Calculated properties

Na2Nb2Se3S in P3m1, trigonal; PET-OMAD-S (machine-learned potential); bulk modulus: 67 GPa